crystal, symmetry, system, method, remark, magnetic moment per atom [μB/atom]
Ti₃AuIn₂, No. 123, at the lattice parameters of Sc₃AuIn₂, LDA, -, 0.00
Ag₃PrBi₂, No. 164, -, TASK, -, 0.36
Co₄Ni₃Ag, No. 10, -, PBEsol, -, 1.07
MnV4Co2Pd, I4/mmm, on the lattice of MnFe4Co2Pd, r2SCAN, doubtful, 0.79
C₈H₂₀AsLiO₄, No. 15, -, r2SCAN+D3(BJ), -, 0.06
MnI₂ (manganese(II) iodide), No. 12, at the lattice parameters of MnAt₂, r2SCAN+rVV10, -, 0.00
Re5FeCo4, P4/mmm, -, rev-vdW-DF2+SOC, doubtful, 0.01
double perovskite Ba₂MnMoO₆, -, -, vdW-DF-cx, -, 0.35
HfFe4Zr, F-43m, -, PBEsol, -, 0.98
FeNiMn₂O₆, No. 146, at the lattice parameters of FeNiTi₂O₆, vdW-DF-C09, -, 1.20
YRuO3, Pnma, -, r2SCAN, -, 0.20
RaMoF₆, No. 166, -, PBEsol, -, 0.25